First-principles data

[r2SCAN molecular dynamics] Si3N4, nitrogen recoil atom, beta-Si3N4 lattice, 182 atoms, 0 K, site with 3 Si nearest neighbours and on no triad axis, knock-on direction ca. 3° from antiparallel to one outgoing bond vector, at 54° to an outgoing bond vector and 93° to the c axis, extrapolating to pass 0.2 Å from an N site after 4.2 Å, single run at recoil energy 20.6 eV: number of vacant N sites left = 1, number of vacant Si sites left = 0.00, number of atoms left out of place (interstitial, shifted or on another element's site) = 1, number of atoms that took a like atom's site = 1, final distance of the struck atom from its site = 3.9 Å